DFT results

Calculations on HfTaIn4 in P4/mmm (-1% biaxial strain in the (001) plane) with r2SCAN yield a strain perpendicular to the (001) plane of 0.513 %.